First-principles data

Task: estimate the DFT (PBEsol) result for tetragonal ZrHfCu (I4mm, no. 107).
Answer: electronic DOS in a window of about ±0.2 eV centered on the Fermi energy 0.549 states/eV per atom, average band velocity magnitude at EF 3.966 10⁵ m/s and relative total energy (P4/nmm phase taken as zero) -2.94 meV atom⁻¹

Q: What does PBEsol+SOC give for tetragonal MgMnSi (P4/nmm, no. 129)?
A: The computed electronic band gap is 0.00 eV.

Q: What does DFT (r2SCAN) give for BaCuZn2 (Cmcm) (+3% biaxial strain in the (100) plane)?
A: The a is 4.005 Å, the lattice constant b is 12.11 Å, the unit cell dimension c is 7.731 Å, the crystallographic density Dx is 5.875 g/cm3, the average nearest-neighbor distance is 2.703 Å and the min. Ba–1NN distance is 3.271 Å.

Q: What does DFT (r2SCAN) give for wurtzite magnesium telluride (P6₃mc, no. 186) (strained +1.8% in shear between [11̄00] and [112̄0])?
A: The computed Eg (direct) is 3.115 eV.
In the lab, unstrained MgTe (β, wurtzite, P63mc) shows a band gap of 3.49 eV (direct).

Task: estimate the SevenNet-l3i5 (machine-learned potential) result for Mn2Zr2CGe2 (I4/mmm).
Answer: cell volume per atom 15.0 Å^3/atom

Q: What does DFT (r2SCAN) give for orthorhombic VGa₂O₄ (Imma, no. 74)?
A: The ΔEf is -2.15 eV/atom.

Task: estimate the MS-B86bl result for hexagonal Pd₂Pb (P6₃/mmc, no. 194) (biaxially strained by -1% in the (0001) plane) (remark: doubtful: the average over energy may be far from the value at the Fermi level itself, and can even change the other way).
Answer: electronic DOS in a window of about ±0.2 eV centered on the Fermi energy 0.493 states/eV per atom

Task: estimate the MEAM (force field) result for Cr5Co (Cmmm).
Answer: cell volume per atom 11.6 Å^3/atom

Q: What does GW (G0W0 from PBE) give for monoclinic H₂TeNF₅ (P2₁, no. 4)?
A: The computed electronic band gap is 6.62 eV.

Task: estimate the DFT (PBEsol) result for hexagonal La₃Co₂NiSn₃ (P6̄2m, no. 189).
Answer: ΔEf -0.54 eV/atom

Task: estimate the MACE-MPA-0 (machine-learned potential) result for Hf4Co2Cu (R-3m) (remark: without LO-TO splitting).
Answer: highest optical phonon frequency at Γ 173 1/cm

Q: What does OFR2 give for orthorhombic FeGaIn (Pmmm, no. 47) (alternating spin-up and spin-down (010) planes) (remark: doubtful: it includes the strain energy of another functional's geometry)?
A: The E − EFM (reference started ferromagnetic) is -30.50 meV per Fe atom.